Calculated properties

Pbam Ca2SnO4(101) on Fm-3m Rb2O(110); r2SCAN+rVV10; work of separation (WoS) 1.09 J/m2; smallest cross-interface atomic separation 2.19 Å; interface dipole Δ 1.14 eV
Fm-3m Rh(111) on Cm B4C(010); r2SCAN+rVV10; smallest cross-interface atomic separation 1.99 Å
P6/mmm YSi2(10-10) on Fddd Ag2SO4(111), lattice match 2; r2SCAN+rVV10; smallest cross-interface atomic separation 1.69 Å; interface dipole Δ -0.233 eV
1L-HfS2/NiTe2 interface; r2SCAN+rVV10 with HSE06 band edges (remark: this method failed a lab check: a barrier's change between two contacts, against spectra); electron injection barrier 0.288 eV; hole injection barrier 1.76 eV
P63/mmc Mg(0001) on C2/m CuNbO3(021); r2SCAN+rVV10; smallest cross-interface atomic separation 1.91 Å; interface dipole Δ -0.719 eV
Fm-3m CaS(100) deposited on Fd-3m Si(100), lattice match 3; r2SCAN+rVV10 with HSE06 band edges; hole barrier from the film into the substrate -2.08 eV; electron barrier from the substrate into the film 0.199 eV
Fm-3m Ag(111) on P4/mbm Hf3Ge2(100); r2SCAN+rVV10; work of separation (WoS) 2.29 J/m2; smallest cross-interface atomic separation 2.68 Å; contact potential 1.10 eV
P-43m Cu3NbSe4(110) on Fm-3m Mg2Sn(110); r2SCAN+rVV10; work of separation (WoS) 0.803 J/m2; smallest cross-interface atomic separation 2.49 Å; interface dipole Δ -0.0690 eV
Fd-3m Si(111) on Fm-3m CaF2(111), fit 3; r2SCAN+rVV10 with HSE06 band edges; hole barrier from the film into the substrate 5.84 eV; electron barrier from the substrate into the film -2.53 eV; vs experimental value: the interface of Si with CaF2: conduction band offset 2.3 eV (CaF2's edge is the higher, film, (111) face, XPS)
film of P63/mmc Ti3Al(10-10) on Fm-3m GeTe(100), lattice match 2; r2SCAN+rVV10 with HSE06 band edges (remark: this method failed a lab check: a barrier's change between two metals on one substrate); electron injection barrier 0.0891 eV; hole injection barrier 0.192 eV
Fm-3m Al(100) on Pnma YScO3(001), lattice match 4; r2SCAN+rVV10; smallest cross-interface atomic separation 1.82 Å; interface dipole Δ 1.79 eV
P63/mcm Hf5Si3(0001) on P63/mmc CuS(0001); r2SCAN+rVV10; work of separation (WoS) 4.70 J/m2; smallest cross-interface atomic separation 2.43 Å; contact potential -0.771 eV